Simulation summary

- tetragonal Sr2HfPbO6 (I4/m): PBEsol mean atomic volume 14 Å^3/atom
- orthorhombic Cs2BaSi4 (Ima2): r²SCAN+D4 conduction-band effective mass 0.96 mₑ
- MoSSe, two-dimensional crystal, biaxially strained in plane by +3%: HSE06@PBE theoretical band gap 1.4 eV
- Ni2GeO4 (Fd-3m): r2SCAN harmonic average of the effective mass of holes over crystal directions 1.523 mₑ, maximum site-projected spin moment 1.653 μB [lab value: ordered moment 2.2 μB (spinel, for Ni, neutron diffraction)]
- zinc-blende ZnS (F-43m), -1.6% uniaxial strain along [110]: PBE strain energy E_s 1.481 meV per atom, stress along the uniaxial loading direction (positive for tension) -1.452 GPa
- MnBr2 (P-3m1): rev-vdW-DF2 (remark: not the ground state) maximum site-projected spin moment 4.404 μB [lab value: ordered moment 5 μB (CdI2 type, for Mn)]
- CrNbN2 (P4/mmm), spins ferromagnetic: r2SCAN D(E) averaged from about 0.4 eV below to about 0.4 eV above E_F 0.378 states/eV per atom, spin polarization near the Fermi level 14.95 %, maximum site-projected spin moment 2.756 μB
- rhombohedral ScAlN2 (R-3m): SevenNet-l3i5 (machine-learned potential) ΔE_f -1.5 eV atom⁻¹
- Pb9Si2C5 (Pm): vdW-DF-cx D(E) averaged from about 0.4 eV below to about 0.4 eV above E_F 0.400 states/eV per atom
- monoclinic K2FeTe2O6 (C2/m): PBE+U theoretical E_CBM − E_VBM over the mesh k-points only (may exceed the true E_g, taken as 0 if below 0.1 eV) 2.94 eV
- monoclinic V2Ti2CN (Pm): PBE D(E) averaged from about 0.2 eV below to about 0.2 eV above E_F 0.589 states/eV per atom
- ZnSnPAs (I212121), -1.5% uniaxial strain along [001]: PBE0 theoretical band gap 1.8 eV
- orthorhombic CaCdSbI (Pmm2), at p = 1 GPa: PBE conduction-band effective mass 0.25 mₑ
- tetragonal SnPb4SSe4 (I4mm), uniaxial strain ∥ [100]: +1%, transverse dimensions constant: rev-vdW-DF2 (remark: doubtful: the gap is so narrow that the bands may be crossed or inverted) theoretical band gap 0.0 eV
- monoclinic Pd2Ni2GeSi3 (Pm): PBE lattice constant a 5.481 angstrom, unit-cell parameter b 3.451 angstrom, c lattice constant 5.963 angstrom, calculated density 7.172 g cm⁻³, nearest-neighbor distance averaged over all atoms 2.359 angstrom, angle between the a and c axes of the conventional cell 90.44 °
- cubic Co3Au (Pm-3m): PBEsol D(E) averaged from about 0.2 eV below to about 0.2 eV above E_F 1.051 states/eV per atom, average electron speed at the Fermi level 3.427 10⁵ m/s, spin polarization near the Fermi level -74.61 %, maximum site-projected spin moment 1.786 μB